Calculated properties

Within r²SCAN + spin-orbit coupling, cesium octafluororhenate(VII) in P4/nmm is found to have a r2SCAN+SOC band gap of 2.25 eV.

ordered Na0.375Li0.625Br in R-3m was studied in r²SCAN + spin-orbit coupling, where its r2SCAN+SOC band gap equals 5.25 eV.

Within r²SCAN + spin-orbit coupling, SiPBr in Pmn2_1 is found to have a r2SCAN+SOC band gap of 2.27 eV.

Within r²SCAN + spin-orbit coupling, La2BiCuSe5 in Cmc2_1 is found to have a r2SCAN+SOC band gap of 0.22 eV.

orthorhombic germanium(IV) sulfide was studied in r²SCAN + spin-orbit coupling, where its r2SCAN+SOC band gap equals 2.74 eV. In experiments on GeS2 (amorphous), the optical gap is 3.2 eV (298 K, approximate).

Within r²SCAN + spin-orbit coupling, C3H12N12O2 in P-1 is found to have a r2SCAN+SOC band gap of 3.43 eV.

Ba3In2O4S2 in I4/mmm was studied in r²SCAN + spin-orbit coupling, where its r2SCAN+SOC band gap equals 0.66 eV.

Within r²SCAN + spin-orbit coupling, K2PbBi2O6 in C2/m is found to have a r2SCAN+SOC band gap of 1.65 eV.

LuBi(BO3)2 in R-3 was studied in r²SCAN + spin-orbit coupling, where its r2SCAN+SOC band gap equals 3.47 eV.

C16H10F10KNO in P-1 was studied in r²SCAN + spin-orbit coupling, where its r2SCAN+SOC band gap equals 2.72 eV.

CaMgF4 in Cmc2_1 was studied in r²SCAN + spin-orbit coupling, where its r2SCAN+SOC band gap equals 7.65 eV.

Ca4HgCl8 in C2/m was studied in r²SCAN + spin-orbit coupling, where its r2SCAN+SOC band gap equals 4.00 eV.

RaSrCl4 in P4/mmm was studied in r²SCAN + spin-orbit coupling, where its r2SCAN+SOC band gap equals 5.61 eV.

Ca6P2NCl3 in C2/m was studied in r²SCAN + spin-orbit coupling, where its r2SCAN+SOC band gap equals 2.04 eV.

ordered K0.5Na0.5Cl in R-3m was studied in r²SCAN + spin-orbit coupling, where its r2SCAN+SOC band gap equals 5.85 eV.

Within r²SCAN + spin-orbit coupling, Ga2TeS2 in I4_1md is found to have a r2SCAN+SOC band gap of 2.35 eV.